An In atom (bonded to 6 O; 3.07 Å from the defect) at interstitial H (charge -1; as H on metal; nearest metals Zn at 1.7 Å, Zn at 1.8 Å, In at 3.1 Å, In at 3.4 Å and Zn at 3.7 Å) in amorphous InGaZnO4 of low density (5.24 g/cm³) was studied in LAK on r2SCAN geometries (remark: such values missed their lab check, which had only other elements; a learned potential made the glass; the structure isn't a minimum in HSE06; usually not the lowest form at this charge; includes a lasting rearrangement of the glass), where its ¹¹⁵In quadrupole coupling C_Q (eQV_zz/h) equals -148 MHz.